Simulation summary

r2SCAN+rVV10 with HSE06 band edges gives a tetragonal YSi2(101)/HfGeO4(103) Schottky contact (remark: this method failed a lab check: a barrier's change between two metals on one substrate) a ΦBn of 2.10 eV and a ΦBp of 4.15 eV.
r2SCAN+rVV10 with HSE06 band edges gives the Ag(111)/β-gallia-type Ga2O3(100) interface a ΦBn of 0.49 eV.
r2SCAN+rVV10 with HSE06 band edges predicts that a Co2FeAl(111)/BaSe(100) Schottky contact (remark: this method failed a lab check: a barrier's change between two metals on one substrate) has a ΦBn of 0.21 eV and a ΦBp of 2.46 eV.
r2SCAN with HSE06 band edges predicts that HfRu/c-BN(110) (remark: this method failed its lab check) has a ΦBn of 2.90 eV and a ΦBp of 2.88 eV.
r2SCAN+rVV10 with HSE06 band edges gives a TiB2(0001)/MgSc2S4(100) Schottky contact (remark: this method failed a lab check: a barrier's change between two metals on one substrate) a ΦBn of 0.23 eV and a ΦBp of 2.38 eV.
r2SCAN+rVV10 with HSE06 band edges gives a Ti2CCl2 contact to 1L-PtTe2 (remark: this method failed a lab check: a barrier's change between two contacts, against spectra) a ΦBn of 0.893 eV and a ΦBp of -0.242 eV.
r2SCAN with HSE06 band edges predicts that YB12/α-Ga2O3(11-20) (remark: this method failed its lab check) has a ΦBn of -0.57 eV and a ΦBp of 5.19 eV.
r2SCAN with HSE06 band edges gives Zr3Si2/Si(001) (remark: this method failed its lab check) a ΦBn of 0.18 eV and a ΦBp of 0.94 eV.
r2SCAN+rVV10 with HSE06 band edges gives a TiB2(10-12)/NiO(100) Schottky contact (remark: this method failed a lab check: a barrier's change between two metals on one substrate) a ΦBn of 2.33 eV and a ΦBp of 2.30 eV.
r2SCAN with HSE06 band edges gives Sc5Si3/Si(111), with interfacial As (remark: this method failed its lab check) a ΦBn of 0.19 eV and a ΦBp of 0.93 eV.
r2SCAN+rVV10 with HSE06 band edges predicts that a NiGe(101)/Na2O(111) Schottky contact (remark: this method failed a lab check: a barrier's change between two metals on one substrate) has a ΦBn of 1.43 eV and a ΦBp of 2.16 eV.
r2SCAN+rVV10 with HSE06 band edges predicts that a Ta(110)/B(10-11) Schottky contact (remark: this method failed a lab check: a barrier's change between two metals on one substrate) has a ΦBn of 1.16 eV and a ΦBp of 0.89 eV.
r2SCAN+rVV10 with HSE06 band edges predicts that a RuAl(111)/ZrS2(0001) Schottky contact (remark: this method failed a lab check: a barrier's change between two metals on one substrate) has a ΦBn of 0.25 eV and a ΦBp of 1.43 eV.
r2SCAN with HSE06 band edges gives Ti on AlGaAs2(110) (remark: this method failed a lab check: a barrier's change between two contacts on one III–V crystal; this method failed a lab check: a barrier's change between two nitrides or other such compounds on Si or Ge) a ΦBn of 0.75 eV and a ΦBp of 0.99 eV.
r2SCAN with HSE06 band edges predicts that VSi2 on Si(111), with segregated B (remark: this method failed its lab check) has a ΦBn of 0.62 eV and a ΦBp of 0.50 eV.
r2SCAN+rVV10 with HSE06 band edges gives P-421c Pd4Se(100) on I-42d CuAlS2(101) (remark: this method failed a lab check: a barrier's change between two metals on one substrate) a ΦBn of 1.96 eV and a ΦBp of 1.17 eV.